* Ti3Cu4 (I4/mmm), -1.6% uniaxial strain along [001]: DFT (PBEsol) total magnetic moment per atom 0.05 μB/atom
* Tl2FeFCl3 (Immm): HISS (remark: not the ground state) total magnetic moment per atom 0.57 μB/atom
* PdPt4Ni3 (I4/mmm, no. 139), +1.5% equibiaxial strain in (110): hybrid DFT (HSE06) total magnetic moment per atom 0.62 μB/atom
* Li2MnBr5 (Cm, no. 8): hybrid DFT (HSE06) total magnetic moment per atom 0.00 μB/atom
* UCoAl4 (P-62m), +3% uniaxial strain along [0001]: DFT (r2SCAN) (remark: doubtful) total magnetic moment per atom 0.38 μB/atom
* CoSnCl6 (R-3): N12 total magnetic moment per atom 0.38 μB/atom
* ZrV2SeS5 (Cm): OFR2 total magnetic moment per atom 0.23 μB/atom
* Ta3FePd (Cmme, no. 67): DFT (PBEsol) total magnetic moment per atom 0.32 μB/atom